Calculated properties

Calculations on Cs3TeI (space group P21/m) with r2SCAN+rVV10 yield a crystal density of 4.17 g cm⁻³ and a cohesive energy of the solid of 2.65 eV atom⁻¹.
With DFT (r2SCAN), we obtain for AuErH (space group R-3m) a crystal density of 11.78 g cm⁻³, an E_hull (compound itself excluded from the hull) of 182 meV/atom and a density of states at the Fermi energy of 0.27 per eV per atom.